Calculated properties

Task: estimate the LAK with a full core hole on r2SCAN geometries result for a random O atom in amorphous mixed oxide of indium, gallium and zinc in the atomic proportions 5:1:6 (no defects) (remark: such values missed their lab check; a learned potential made the glass).
Answer: mean O K-edge leading-edge position at 0.25 Mb for the 5 sites with 1 In and 3 Zn in the first coordination shell (1 eV broadening, calibrated to the experimental ZnO peak position) 531.85 eV, mean O K-edge centroid energy for 32 sites (528–548 eV window, 1 eV broadening, calibrated against the experimental ZnO peak) 538.38 eV, spectral centre of mass of the O K-edge absorption (528 to 548 eV, 1 eV smearing, calibrated using the measured peak of ZnO, minimum among 32 sites) 537.93 eV, O K-edge XANES centroid energy (max. of 32 sites, range 528–548 eV, broadening 1 eV, calibrated to the expt. ZnO peak) 538.79 eV, dispersion (1 s.d.) of oxygen K-edge X-ray absorption centroids across 32 sites 0.22 eV and O K-edge XANES centroid over 528–548 eV, mean of the 5 sites coordinated to 2 In and 2 Zn, with 1 eV broadening and energies calibrated to the measured ZnO peak 538.35 eV

Q: What does r2SCAN with a full core hole give for an O atom (neighbours Ga at 1.91 Å (which has 5 O), In at 2.16 Å (5 O), In at 2.17 Å (5 O), In at 2.22 Å (6 O)) in amorphous InGaZnO4 (defect-free, quenched sample 4, 1 eV broadening, energy scale calibrated to ZnO's measured peak) (remark: such values missed their lab check; a learned potential made the glass)?
A: The photon energy at which the O K-edge absorption cross section first reaches 0.25 Mb is 532.22 eV, the intensity-weighted mean energy of the O K-edge absorption (528–548 eV) is 538.66 eV, the O K-edge XANES peak energy (peak 1 of 3) is 534.0 eV, the hν at the 2nd of 3 O K-edge absorption maxima is 536.6 eV and the position of the 3rd of 3 oxygen K-edge X-ray absorption peaks is 541.4 eV.